r2SCAN with HSE06's shift gives amorphous (Al2O3)0.602(MgO)0.305(K2O)0.093 (remark: a learned potential made the glass) a calculated optical gap E_opt from Tauc extrapolation of 5.07 eV and an index of refraction at 633 nm of 1.627.